Calculated properties

crystal; space group; method; result
Sb10Se3; R-3m; r2SCAN+rVV10; "minimum Sb–Se interatomic distance 2.84 Å; shortest Sb–Sb bond length 2.89 Å"
La-Pt-Ag compound La7Pt2Ag; No. 127; r2SCAN meta-GGA; "minimum La–Pt interatomic distance 2.99 Å; minimum La–Ag interatomic distance 3.34 Å"
HgTl4OSe; No. 11; r2SCAN+rVV10; "minimum Tl–O interatomic distance 2.26 Å; minimum Tl–Se interatomic distance 3.08 Å; minimum Hg–Tl interatomic distance 3.26 Å"
K6NaF8 (potassium sodium fluoride); No. 162; r2SCAN meta-GGA; "minimum Na–F interatomic distance 2.37 Å; minimum K–F interatomic distance 2.58 Å"
La-Ni compound LaNi2; No. 191; r2SCAN meta-GGA; "shortest Ni–Ni bond length 2.33 Å; minimum La–Ni interatomic distance 3.09 Å"
Pd2InAl; P4/mmm; r2SCAN meta-GGA; "minimum Pd–Al interatomic distance 2.62 Å; minimum Pd–In interatomic distance 2.89 Å"
ZnFe2O4 (zinc iron oxide); No. 160; r2SCAN+U; "minimum Fe–O interatomic distance 1.90 Å; minimum Zn–O interatomic distance 1.95 Å"
Sc-Mg-Ru compound Sc2Mg3Ru; No. 123; r2SCAN meta-GGA; "minimum Sc–Ru interatomic distance 2.75 Å; shortest Mg–Mg bond length 3.11 Å"
Pt3AuZn8; I4/mmm; r2SCAN meta-GGA; "minimum Pt–Zn interatomic distance 2.55 Å; minimum Au–Zn interatomic distance 2.63 Å"
Rb3GaF6 (rubidium gallium fluoride); No. 14; r2SCAN meta-GGA; "minimum Ga–F interatomic distance 1.90 Å; minimum Rb–F interatomic distance 2.68 Å"
Ba-Ir-Zn-Sn compound Ba2Ir3ZnSn4; No. 115; r2SCAN meta-GGA; "minimum Ir–Sn interatomic distance 2.68 Å; minimum Zn–Sn interatomic distance 2.73 Å; minimum Ba–Ir interatomic distance 3.54 Å"
Rb3Ce2ZrS6 (rubidium cerium zirconium sulfide); No. 12; r2SCAN+rVV10; "minimum Zr–S interatomic distance 2.66 Å; minimum Ce–S interatomic distance 2.86 Å; minimum Rb–S interatomic distance 3.26 Å"
KBeP3O9; P212121; r2SCAN meta-GGA; "minimum P–O interatomic distance 1.47 Å; minimum Be–O interatomic distance 1.60 Å; minimum K–O interatomic distance 2.72 Å"
Y-Zn-Al compound Y2Zn5Al3; No. 115; r2SCAN meta-GGA; "minimum Zn–Al interatomic distance 2.40 Å; shortest Zn–Zn bond length 2.47 Å; shortest Al–Al bond length 2.59 Å; minimum Y–Al interatomic distance 3.16 Å"
TbRuGe (terbium ruthenium germanide); No. 62; r2SCAN meta-GGA; "minimum Ru–Ge interatomic distance 2.51 Å; minimum Tb–Ru interatomic distance 2.93 Å"
CaBi2B4O10; No. 2; r2SCAN meta-GGA; "minimum B–O interatomic distance 1.33 Å; minimum Bi–O interatomic distance 2.10 Å; minimum Ca–O interatomic distance 2.37 Å"
La-Rh-Ga compound La3Rh2Ga3; No. 12; r2SCAN meta-GGA; "minimum Rh–Ga interatomic distance 2.50 Å; minimum La–Rh interatomic distance 2.71 Å; minimum La–Ga interatomic distance 3.24 Å; shortest Ga–Ga bond length 3.39 Å"
Ca-Ga compound Ca3Ga2; No. 127; r2SCAN meta-GGA; "shortest Ga–Ga bond length 2.70 Å; minimum Ca–Ga interatomic distance 3.19 Å"
Co-Pd compound Co2Pd; No. 139; r2SCAN meta-GGA; "shortest Co–Co bond length 2.37 Å; minimum Co–Pd interatomic distance 2.63 Å"
BaGa2AlSi (barium gallium aluminum silicide); No. 44; r2SCAN meta-GGA; "minimum Ga–Si interatomic distance 2.57 Å; minimum Al–Si interatomic distance 2.62 Å; shortest Ga–Ga bond length 2.65 Å; minimum Ba–Ga interatomic distance 3.41 Å"
Be2CoCl6; C2/c; r2SCAN+U; "minimum Be–Cl interatomic distance 2.02 Å; minimum Co–Cl interatomic distance 2.28 Å"
Ra2GdCu2CoO7; No. 47; r2SCAN+U; "minimum Co–O interatomic distance 1.79 Å; minimum Cu–O interatomic distance 1.96 Å; minimum Gd–O interatomic distance 2.43 Å; minimum Ra–O interatomic distance 2.80 Å"
Sc3RhGaAl2Ge2; No. 38; r2SCAN meta-GGA; "minimum Rh–Al interatomic distance 2.55 Å; minimum Al–Ge interatomic distance 2.59 Å; minimum Ga–Ge interatomic distance 2.60 Å; minimum Sc–Rh interatomic distance 2.74 Å"
LiCu2MnCl6 (lithium copper manganese chloride); No. 15; r2SCAN+U; "minimum Cu–Cl interatomic distance 2.24 Å; minimum Mn–Cl interatomic distance 2.50 Å; minimum Li–Cl interatomic distance 2.52 Å"